DFT results

We ran HSE03 on cubic PdHfSi (F-43m) and found that its calculated minimum vertical band gap is 1.852 eV.